First-principles data

- K<sub>2</sub>S<sub>3</sub> (potassium trisulfide) (Cmc2<sub>1</sub>), (100) surface, t<sub>film</sub> = 7.2 Å: DFT (LDA) CBM depth below vacuum 2.8 eV